First-principles data

Compound  Space group  Case  Theory  Result
Sc₃GaO₆  #206  -  r2SCAN  total magnetic moment per atom 0.00 μB/atom
Sc₄As₂S₃  #164  -  r2SCAN+rVV10  heat of formation -1.84 eV atom⁻¹
SbO₂(OH)  #2  scheme: MBD-FI, parts: layers  HSE06+MBD-FI (on r2SCAN+D4's structures)  HSE06+MBD-FI exfoliation energy 28.4 meV/Å^2
Rh₅Ru₂O₁₂  #2  -  r2SCAN  total magnetic moment per atom 0.00 μB/atom